Simulation summary

| compound | space group | case | theory | remark | formation energy [eV] |
|---|---|---|---|---|---|
| orthorhombic AuPdRhZr | Pmmm | Au_{Pd}[0] defect, 32-atom cell, from the pure elements | DFT (PBEsol) | - | 1.18 |
| orthorhombic ordered Sr0.25Ca0.75Ag | Pmm2 | V_{Sr}[0] defect, 32-atom cell, from the pure elements | DFT (PBEsol) | - | 2.11 |
| cubic In2Ag | Fm-3m | V_{Ag}[0] defect, 24-atom cell, Ag-rich | DFT (PBEsol) | - | 0.59 |
| rhombohedral Mn3Ta2Ge | R-3m | V_{Mn}[0] defect, 24-atom cell, from the pure elements | HSE06 hybrid DFT | doubtful: it includes the strain energy of another functional's geometry | 0.84 |
| Au4Ag | I4/mmm | neutral Au vacancy (next to 12 Au), 25-atom cell, Ag-rich | DFT-LDA | doubtful: it includes the strain energy of another functional's geometry | 1.55 |
| monoclinic KC2N2I | C2/m | V_{N}[0] defect, 24-atom cell, from the pure elements | r2SCAN meta-GGA | - | 4.38 |
| hexagonal RhCr2N | P-6m2 | V_{Cr}[0] defect, 36-atom cell, from the pure elements | SOGGA | doubtful: it includes the strain energy of another functional's geometry | 2.87 |
| trigonal NaRbTeBr6 | P312 | Rb_{i}[0] defect, 27-atom cell, from the pure elements | WC | doubtful: it includes the strain energy of another functional's geometry | -1.59 |
| WTaS2Se2 | - | V_{S}[0] defect (next to 2 Ta and 1 W) in a sheet, 36-atom cell, from the pure elements | HSE06 hybrid DFT | doubtful: it includes the strain energy of another functional's geometry | 2.79 |
| rhombohedral Sc5N4 | R-3m | V_{Sc}[0] defect (site 1 of 3), 36-atom cell, N-rich | HSE06 hybrid DFT | doubtful: it includes the strain energy of another functional's geometry | 2.18 |
| Bi2Sb2STe5 | Cm | neutral Sb-on-Te antisite (site 5 of 5), 30-atom cell, from the pure elements | r2SCAN+D3(BJ) | - | 0.74 |
| triclinic Sb6SSe3Te5 | P1 | Te_{i}[0] defect, 30-atom cell, from the pure elements | rVV10 | - | 1.68 |
| Y2Pt3PdGe4 | P-4m2 | neutral Ge vacancy (site 3 of 3), 30-atom cell, from the pure elements | r2SCAN+D3(BJ)-ATM | - | 2.29 |
| orthorhombic SnZrS3Se | Pmn21 | Sn_{i}[0] defect, 24-atom cell, from the pure elements | r2SCAN meta-GGA | doubtful: it includes the strain energy of another functional's geometry | -0.08 |
| triclinic MnBa2As2O8 | P-1 | V_{O}[0] defect (site 2 of 4), 26-atom cell, from the pure elements | r2SCAN+rVV10 | doubtful: it relaxed to a cell whose proportions differ from the given one's by over 8% | 2.63 |
| tetragonal Pd9Cr2Nb | P4/mmm | V_{Pd}[0] defect (site 3 of 4), 48-atom cell, from the pure elements | DFT (PBEsol) | - | 2.10 |